At the optPBE-vdW level, ZrRuFeSi in F-43m shows a formation energy from the elements of -0.54 eV/atom.
According to rigid-ion Morse (force field), ScZn3AlO6 in R3m (biaxial ε∥ = -2.25%, (11-20) plane) has a V/N of 10.8 Å³ per atom.
At the mBJ level, Mg3WN4 in C2/m (+1% biaxial strain in the (001) plane) shows a conduction-band effective mass of 1.54 m0.
At the r2SCAN level, Zr3GeO8 in I-42m (-0.8% uniaxial strain along [001]) shows an E_strain of 0.750 meV per atom and a uniaxial stress (tension positive) of -2.420 GPa.